crystal	space group	case	theory	result
magnesium zinc tin oxide MgZnSn2O6	Cm, No. 8	-	HSE06@PBE	theoretical Eg^dir 3.406 eV
LiPF6	R-3	+3% biaxial strain in the (0001) plane	DFT-PBEsol	volume per atom 11 Å^3/atom
RuCoAl2 intermetallic	P4/mmm, No. 123	shear strain of +6.75% between the [110] and [001] directions	DFT-r2SCAN	softest optical mode frequency at q = 0 (negative if unstable) 184.1 1/cm
SnSi3Ge4	Amm2	at 4 GPa	DFT-PBE	volume per atom 23 Å^3/atom